HfZrAsP(11-20) (space group No. 160), slab thickness = 5.5 Å | r2SCAN | mean nearest-neighbour (NN) spacing 2.541 Å | film thickness t from the outermost nuclear positions 4.009 Å | closest atom–atom distance 2.438 Å
PtAgCu2(110) (space group No. 123), slab thickness = 7.9 Å | r2SCAN | mean nearest-neighbour (NN) spacing 2.583 Å | film thickness t from the outermost nuclear positions 6.152 Å | closest atom–atom distance 2.547 Å
CaMgGa2Al(100) (space group No. 119), slab thickness = 10.6 Å | r2SCAN | mean nearest-neighbour (NN) spacing 2.699 Å | film thickness t from the outermost nuclear positions 9.038 Å | closest atom–atom distance 2.444 Å
Y6AuSe5(010) (space group No. 12), slab thickness = 12.1 Å | PBEsol | mean nearest-neighbour (NN) spacing 2.811 Å | film thickness t from the outermost nuclear positions 10.36 Å | closest atom–atom distance 2.724 Å
Cu7Zn2, thin (10-10)-oriented layer, approximately 12 Å thick, with Ni on the outermost Cu sites | PBEsol | mean nearest-neighbour (NN) spacing 2.433 Å | height difference Δz between the highest and lowest atoms 10.24 Å | nearest-neighbour distance from a substitution site to the rest of the slab 2.390 Å
BeCdHgS3(11-20) (space group No. 156), slab thickness = 5.8 Å | HSE06 | mean nearest-neighbour (NN) spacing 2.263 Å | film thickness t from the outermost nuclear positions 4.459 Å | closest atom–atom distance 2.020 Å
Y5P4Sb (space group R-3m), (11-20) surface, 4.0 Å film | r2SCAN | mean nearest-neighbour (NN) spacing 2.684 Å | film thickness t from the outermost nuclear positions 2.937 Å | closest atom–atom distance 2.647 Å
TlInSe(100) (space group No. 12), slab thickness = 21.6 Å | r2SCAN | mean nearest-neighbour (NN) spacing 2.932 Å | film thickness t from the outermost nuclear positions 19.83 Å | closest atom–atom distance 2.812 Å